Simulation summary

Task: estimate the harmonic transition-state theory on r2SCAN+rVV10//rev-vdW-DF2 result for the reaction Al(CH3)3* + MoO2I2* → Al(CH3)3I* + MoO2I* on Mo(110) (remark: the same calculation in rev-vdW-DF2 missed its lab check on barriers; an adsorbate has partly split; a pose with a barely broken bond is lower; a bond is so stretched that an adsorbate may be little more than its pieces; close to its periodic image, so may depend on the cell's size; only an estimate, as no saddle converged).
Answer: log10(k_rev/s⁻¹) at 300 °C, per site at unit coverages 9.0

Task: estimate the r2SCAN+rVV10 result for wurtzite GaN containing 8.33 at.% lutetium relative to total cations ((0001) thin film, in-plane biaxial strain +2%, one Ga44Lu4N48 quasirandom supercell, homogeneous ferroelectric switching along the path through the planar h-BN-like configuration).
Answer: average relative displacement of anions and cations on polarization reversal 1.185 angstrom and path-averaged Z* per anion -3.05 e

Q: What does HSE06+rVV10 on r2SCAN+rVV10 geometries give for single Co atom on unsupported 1H-phase MoSe2 monolayer with a Mo vacancy and three of the Se atoms bonded to it also missing, cut from the upper face (deposited from above, final relaxed position, 77 atoms in the periodic sheet)?
A: The highest occupied level relative to vacuum on the atom side is -5.33 eV and the LUMO energy relative to the vacuum level on the atom's side is -4.47 eV.

Task: estimate the ωB97M-V/SMD//B3LYP-D4 result for the Si–N bond-breaking step in wet etching of silicon nitride by aqueous OH⁻ (SiF-NH at one corner of a Si4(NH)6 cage cluster, H at the others) (microsolvated by 3 extra waters, 1 mol/L etchant, associative route) (remark: this method missed its lab check; ωB97M-V's Si-N barriers are far below those from measured etch rates).
Answer: overall free-energy barrier ΔG‡ (25 °C, largest climb from the reactants or any earlier minimum) 51.0 kJ/mol, per-bond log10 TST rate (rate in s⁻¹) for 1 M etchant at T = 25 °C 3.9 and base-10 logarithm of the second-order rate constant per bond in L/(mol·s) from the Eyring equation at 25 °C and infinite dilution 3.9

Task: estimate the G0W0 from r2SCAN + r2SCAN relaxation energies result for interstitial Zn in monoclinic ZrO2 (P21/c) (remark: a lower state may be missing; the host's gap may be too narrow; not converged with the cell's size; not checked against measurements).
Answer: (2+/0) charge transition level above the VBM 4.27 eV

Q: What does CCSD(T)//ωB97X-D3(BJ) give for the gas-phase abstraction pathway from WBr5 + H to WBr4 + HBr (remark: the same calculation in ωB97M-V missed its lab check on transition metals' reaction enthalpies; strong spin-orbit coupling is left out)?
A: The heat of reaction ΔH at 298 K is -178.4 kJ/mol.

Task: estimate the r2SCAN meta-GGA result for symmetric [1-100] tilt GB on the (11-22) plane in hcp Hf (remark: not checked against measurements; the boundary is a wide layer).
Answer: work of separation W_sep to relaxed, clean crystal surfaces 3.91 J/m2

Q: What does CCSD(T)//ωB97X-D3(BJ) give for the gas-phase dissociation AuMe2 → AuMe + CH3 (remark: not checked against measurements)?
A: The energy required to break the bond at T = 0 K is 0.98 eV.

Task: estimate the LAK on r2SCAN geometries result for an In atom (bonded to 5 O at 2.04 to 2.47 Å) in non-crystalline In–Ga–Zn oxide with [In]:[Ga]:[Zn] = 2:2:1 (pristine structure from quench run 4) (remark: such values missed their lab check, which had only other elements; a learned potential made the glass).
Answer: ¹¹⁵In C_Q -169 MHz

Q: What does r2SCAN+rVV10//rev-vdW-DF2 give for Al(C2H5)2Br(ads) → Al(C2H5)Br(ads) + C2H5(ads) on Al3Ti(110) with Al termination (remark: the same calculation in rev-vdW-DF2 missed its lab check; no saddle, as the path falls straight to the products; a reactant or product has no intact minimum)?
A: The apparent barrier along the proposed path, referenced to the gas-phase reactant is -1.56 eV.

Task: estimate the PBE0-D3(BJ)/SMD//B3LYP-D4 result for the aqueous oxidation of the Si-Si bond of SiH(OSiH3)2-SiH3 (a cluster model of silicon's native oxide) by peracetic acid (3 further explicit waters, etchant at 1 mol/L, multistep oxidation) (remark: this method missed its lab check).
Answer: G_rel of the reactant complex (RC) at 25 °C, with the infinitely separated reactants set to zero 28.1 kJ/mol, free energy of TS1 with respect to the isolated reactants at 25 °C (Si–O formation with 2 H transfers) 64.3 kJ/mol, free energy ΔG of the reaction intermediate referenced to infinitely separated reactants (adduct, 25 °C) 63.9 kJ/mol, ΔG‡ of TS2 measured from the separated reactants at 25 °C (Si–O formation with Si–Si and O–O scission and 2 H transfers) 72.0 kJ/mol and Gibbs free energy of the product complex relative to the separated reactants at 25 °C -505.5 kJ/mol

Q: What does PBE0-D3(BJ) give for gaseous NbF2?
A: The broken-symmetry doublet–quartet energy difference, E(BS doublet) − E(quartet) is 60.3 kJ/mol.

Task: estimate the ωB97M-V//ωB97X-D3(BJ) result for the gas-phase dissociative electron attachment e⁻ + Htriaz → (CH3)2CHNN + NHiPr⁻ (parent molecule: 1,3-diisopropyltriazene) (remark: not checked against measurements).
Answer: thermochemical threshold at 0 K 1.28 eV

Task: estimate the ωB97M-V//r2SCAN+rVV10 result for the reaction Si-H* + SiH3Cl → Si-SiH3* + HCl on H-terminated Si(100)-(2×1), one H per surface dimer atom (in-plane cell area 1.18 nm²) (remark: r2SCAN+rVV10 missed its lab check on barriers).
Answer: activation energy Ea referenced to the adsorbed state 2.00 eV and transition-state energy relative to the separated reactants 1.66 eV

Q: What does PBEsol ΔSCF on r2SCAN+rVV10 geometries give for an N atom (bonded to 2 C and Si; one of 3 alike) of intact adsorbed SiH(NMe2)3 on Ir(111)-(2×2) with 0.25 ML of O in fcc sites (0.98 nm⁻² coverage) (remark: its lab check passed, but had no case like this; at best metastable, as a reacted form is lower)?
A: The nitrogen 1s electron binding energy below the Fermi level after calibration against a single experimental peak is 398.66 eV.

Q: What does HSE06 on r2SCAN geometries give for an O atom (neighbours Ga at 1.87 Å (which has 4 O), Ga at 1.92 Å (4 O), Zn at 2.01 Å (4 O); 2.68 Å from the defect) at an O vacancy (charge +1; the missing O was bonded to 1 In, 1 Ga and 2 Zn; nearest metals Ga at 1.8 Å, Zn at 2.2 Å, In at 2.5 Å, Zn at 2.6 Å and Zn at 3.2 Å) in amorphous In-Ga-Zn oxide (In:Ga:Zn = 1:1:4) (remark: not checked against measurements; a learned potential made the glass; this form is never the stable one in HSE06)?
A: The ¹⁷O isotropic hyperfine coupling constant is -128 MHz, the smallest-magnitude ¹⁷O A-tensor principal component is -115 MHz, the ¹⁷O hyperfine tensor eigenvalue of second-largest magnitude is -116 MHz and the ¹⁷O HFC tensor principal value of greatest magnitude is -154 MHz.